Simulation summary

RbRa2Ta3O10 [Amm2] by hybrid DFT (HSE06) → volume 14.9 A^3/atom
HfSeS [P3m1] by hybrid DFT (HSE06) → theoretical direct band gap 2.46 eV